First-principles data

* SnGeSi4O12 in C2, No. 5: DFT (PBE) energy of mixing from SnSi2O6 and GeSi2O6 in the C2 structure 4.371 meV/atom